Computed values

SnPtTe4 [P2/m] by PBEsol -> min. Te–1NN distance 2.722 Å, longest Te–neighbour distance in the first coordination sphere 2.986 Å
CoIrNi2Si8 [#166], +2% uniaxial strain along [0001] by PET-OMAD-S (machine-learned potential) -> cell volume per atom 13.5 A^3/atom
Fe2PtPd [#123], -2% biaxial strain in the (100) plane by EAM (force field) -> strain energy 5.995 meV atom⁻¹, average in-plane normal stress (+ tensile, − compressive) -3.821 GPa
Hf2SSe3, free-standing 2D crystal by LDA -> IP 5.94 eV